Computed values

* Fe1 Pt1 Sc4 (C2/c): DFT-r2SCAN zz component of the Pt electric-field-gradient tensor in its principal axis system 9.03 ×10²¹ V/m², asymmetry parameter of the electric field gradient at Pt 0.47
* Cs2 Hg2 I6 Sr1 (C2/m): r²SCAN+rVV10 zz component of the Hg electric-field-gradient tensor in its principal axis system -24.1 ×10²¹ V/m², asymmetry parameter of the electric field gradient at Hg 0.31, absolute value of eQV_zz/h at the mercury nucleus 226 MHz, maximum mercury nuclear quadrupole resonance (NQR) frequency 115 MHz
* BaMgPdAu (R3m): DFT-r2SCAN zz component of the Au electric-field-gradient tensor in its principal axis system 20.7 ×10²¹ V/m², asymmetry parameter of the electric field gradient at Au 0.00, absolute value of eQV_zz/h at the gold nucleus 273 MHz, maximum gold nuclear quadrupole resonance (NQR) frequency 137 MHz
* Ba3 Ir4 Zn4 (I-43m): DFT-r2SCAN zz component of the Ir electric-field-gradient tensor in its principal axis system -26.9 ×10²¹ V/m², asymmetry parameter of the electric field gradient at Ir 0.00
* Pt1 Ti5 (Cmmm): DFT-r2SCAN zz component of the Pt electric-field-gradient tensor in its principal axis system 28.0 ×10²¹ V/m², asymmetry parameter of the electric field gradient at Pt 0.10
* Cl6 Fe2 I1 (C2/c): r²SCAN+U+rVV10 zz component of the Fe electric-field-gradient tensor in its principal axis system 9.25 ×10²¹ V/m²
* Ni1 Pt1 Rh2 (I-4m2): DFT-r2SCAN zz component of the Pt electric-field-gradient tensor in its principal axis system 1.36 ×10²¹ V/m², asymmetry parameter of the electric field gradient at Pt 0.00
* Au1 In3 Sn1 (C2/m): DFT-r2SCAN zz component of the Au electric-field-gradient tensor in its principal axis system 3.58 ×10²¹ V/m², asymmetry parameter of the electric field gradient at Au 0.20, absolute value of eQV_zz/h at the gold nucleus 47.4 MHz, maximum gold nuclear quadrupole resonance (NQR) frequency 23.9 MHz
* PaIrAl5 (P4/mmm): DFT-r2SCAN zz component of the Ir electric-field-gradient tensor in its principal axis system -4.96 ×10²¹ V/m², asymmetry parameter of the electric field gradient at Ir 0.00, absolute value of eQV_zz/h at the iridium nucleus 97.8 MHz, maximum iridium nuclear quadrupole resonance (NQR) frequency 48.9 MHz
* Au1 Rh2 Y5 (I4/mcm): DFT-r2SCAN zz component of the Rh electric-field-gradient tensor in its principal axis system -7.15 ×10²¹ V/m², asymmetry parameter of the electric field gradient at Rh 0.19, zz component of the Au electric-field-gradient tensor in its principal axis system -0.40 ×10²¹ V/m², asymmetry parameter of the electric field gradient at Au 0.00, absolute value of eQV_zz/h at the gold nucleus 5.36 MHz, maximum gold nuclear quadrupole resonance (NQR) frequency 2.68 MHz
* Ni1 Pt2 Sn4 (C2/m): DFT-r2SCAN zz component of the Pt electric-field-gradient tensor in its principal axis system -22.2 ×10²¹ V/m², asymmetry parameter of the electric field gradient at Pt 0.01
* Ir2 Mg1 Ti1 (P4/mmm): DFT-r2SCAN zz component of the Ir electric-field-gradient tensor in its principal axis system -6.47 ×10²¹ V/m²